Simulation summary

We ran r2SCAN+D3(BJ) on Li2IrI2Br4 [C2/m, #12] and found that its mean distance from Br to its 3 nearest neighbours is 2.608 Å and its mean distance from I to its 3 nearest neighbours is 2.829 Å.
We ran PET-OMat-S+D3(BJ) (machine-learned potential) on Li3TaNb2Co3Al3 [Imm2, #44] and found that its energy of formation is -0.39 eV per atom.
When the (001) face of TiCoGa2 [Cmcm, #63] (film 6.2 angstroms in thickness) is calculated with r2SCAN, the surface energy is 1.96 J/m².
We ran r2SCAN on a (100)-cut slab of SrMnRhGe2 (t ≈ 8 Å, outermost Mn atoms replaced with Cu) (remark: doubtful) and found that its work function is 3.86 eV.
When the (110) surface of HfPd2Ag [P4/mmm] (4.8 Å film) is calculated with PBEsol, the work function is 4.35 eV.
We ran r2SCAN+rVV10 on neutral He in an interstitial position in Cu2InO4 [I41/a, #88] (supercell size: 28 atoms) (remark: doubtful: the smearing may have much effect on the result) and found that its net spin moment of the cell is 3.967 μB.
When Ag-site Mg (4-fold site) in Ba2Ag3GaAl4 [P-4m2, #115] (8.33% Mg doping) is calculated with r2SCAN, the density of states within about 0.4 eV of the Fermi level is 0.521 states/eV per atom.
When InBiS2 [P21/m] is calculated with HSE06, the calculated band gap is 0.00 eV.
We ran HSE06 on a neutral vacant W site in WMo2Ru5 [Fmm2, #42] (supercell size: 32 atoms) and found that its density of states within about 0.4 eV of the Fermi level is 0.696 states/eV per atom.
When a neutral vacant N site (site 4 of 5) in Hf8CN7 [P2/m, #10] (supercell size: 32 atoms) is calculated with OFR2, the density of states within about 0.4 eV of the Fermi level is 0.255 states/eV per atom.
We ran HSE06 on the (001) face of YPd2Ga [Pnma, #62] (film 8.3 angstroms in thickness) and found that its work function is 3.70 eV.
When the (001) surface of InGa2AlS6 [C2/c] (12.4 Å film) is calculated with r2SCAN+SOC, the surface energy is 0.49 J/m².